Computed values

According to r2SCAN+rVV10, a surface O atom (bonded to Y, and to Mo of the adsorbate; 1.0 Å above the adsorbate-free surface's top heavy atom) beside the adsorbed product of the step O-H* + MoO2Cl2 → O-MoO2Cl* + HCl on bixbyite-phase Y$_{2}$O$_{3}$(111) after hydroxylation, with 3.1 OH/nm² in bridging positions (at a coverage of 0.52/nm²) (remark: the product may have lower forms) has a r(O-Y) of 2.40 Å and an O–Mo bond length to the adsorbate of 1.74 Å.